Computed values

Crystal & Space group & System & experimental value & Theory & Result \\
\hline
LuAlH$_{6}$ & #166 & - & - & DFT-HSE06 & theoretical smallest valence-to-conduction band gap at the same k-point 3.804 eV \\
Ca$_{2}$SO & #51 & - & - & Hartree-Fock & theoretical smallest valence-to-conduction band gap at the same k-point 8.272 eV \\
AgZnGaSe3 & Cm & +0.5% uniaxial strain along [010] & - & HSEsol & theoretical smallest valence-to-conduction band gap at the same k-point 0.990 eV \\
ScTaO4 & P21 & +4.5% shear strain between [100] and [010] & - & GW (G₀W₀@PBE) & theoretical smallest valence-to-conduction band gap at the same k-point 4.652 eV \\
Mg5BeNiO8 & Immm & - & - & evGW@r2SCAN & theoretical smallest valence-to-conduction band gap at the same k-point 5.398 eV \\
In$_{2}$AlGa$_{2}$P$_{4}$As & #8 & uniaxial strain ε = +2.4% along [100] & - & DFT-HSE06 & theoretical smallest valence-to-conduction band gap at the same k-point 1.777 eV; E(ε) − E(0) 5.066 meV atom⁻¹; tension-positive uniaxial stress 2.930 GPa \\
Pb$_{4}$Mg$_{2}$Se$_{5}$Te & #164 & lattice fixed to that of Pb$_{4}$Cd$_{2}$Se$_{5}$Te & - & DFT-r2SCAN & theoretical smallest valence-to-conduction band gap at the same k-point 0.819 eV \\
AlSeCl & #59 & at a pressure of 1 GPa & - & vdW-DF-cx & theoretical smallest valence-to-conduction band gap at the same k-point 1.514 eV \\
27H-SiC & #156 & +1% axial strain along [11$\bar{2}$0] at fixed cross-section & unstrained SiC (3C, F-43m): smallest direct gap 6.0 eV (298 K) & GFN1-xTB (tight binding) & theoretical smallest valence-to-conduction band gap at the same k-point 2.997 eV \\
LaAgTiO$_{4}$ & #129 & at a pressure of 3 GPa & - & DFT-PBEsol & theoretical smallest valence-to-conduction band gap at the same k-point 2.159 eV \\
CaBi$_{2}$O$_{6}$ & #162 & (10$\bar{1}$0) plane strained biaxially by -0.5% & - & DFT-PBEsol & theoretical smallest valence-to-conduction band gap at the same k-point 1.289 eV \\
Ba2MgS2Br2 & I4/mmm & +1.2% biaxial strain in the (001) plane & - & DFT-HSE06 & theoretical smallest valence-to-conduction band gap at the same k-point 3.886 eV; E(ε) − E(0) 2.084 meV atom⁻¹; mean in-plane stress (negative in compression) 0.982 GPa \\